First-principles data

r2SCAN gives the (110) surface of Al (No. 225) (t_film = 5.7 Å) (remark: doubtful: it includes the strain energy of another functional's geometry) a surface formation energy of 1.02 J/m². In experiments on Al (Fm-3m), the mean surface energy is 1.08 J/m² (at the melting point).
PBEsol predicts that TaNbB2 (Amm2) has a polycrystalline transverse sound velocity of 4.493 km/s and an elastic-constant Debye temperature T_D of 660.9 K.